{"compound": "a-As₁₂Te₈₈ (at.%)", "method": "r²SCAN", "zero-frequency dielectric constant": 30.749}
{"compound": "a-Sb₂₁Se₇₉ (at.%)", "method": "r²SCAN", "zero-frequency dielectric constant": 13.590}
{"compound": "a-GeO₂–Bi₂O₃ (88.3 mol% GeO₂, 11.7 mol% Bi₂O₃)", "method": "r²SCAN", "remark": "a learned potential made the glass", "zero-frequency dielectric constant": 8.845}
{"compound": "a-Si₈₈C₁₂ (2.257 g/cc)", "method": "r²SCAN", "remark": "a learned potential made the glass", "zero-frequency dielectric constant": 17.655}
{"compound": "amorphous Bi57Si31Zn12 oxide", "method": "r²SCAN", "remark": "a learned potential made the glass", "zero-frequency dielectric constant": 17.344}
{"compound": "a-Ge₄₇Sb₁₇Te₁₅Se₂₁ (at.%)", "method": "r²SCAN", "remark": "a learned potential made the glass", "zero-frequency dielectric constant": 23.314}
{"compound": "a-(Bi₂O₃)₀.₁₆₈(Ga₂O₃)₀.₁₀₁(Al₂O₃)₀.₀₇₄(TeO₂)₀.₆₅₈", "method": "r²SCAN", "remark": "a learned potential made the glass", "zero-frequency dielectric constant": 18.932}
{"compound": "amorphous Si60Bi25Hf15 oxide", "method": "r²SCAN", "remark": "a learned potential made the glass", "zero-frequency dielectric constant": 8.957}